{"formula": "Ta4W", "case": "(100) thin film, approximately 7 Å thick, {210} in cubic notation, with vanadium replacing the outermost tantalum", "xc": "PBEsol", "work function [eV]": 4.10}